V_O near the a-Y2O3/a-SiO2 interface, site with 1 Si and 3 Y neighbors in amorphous Y2O3, 0.7 Å away from interface 1; r2SCAN (remark: one site in one model; a nearby site is lower; a lower state of another sort isn't counted; a lower structure may be missing; the same calculation in HSE06 missed its lab check); +2/+1 CTL referenced to the VBM of amorphous Y2O3: 1.26 eV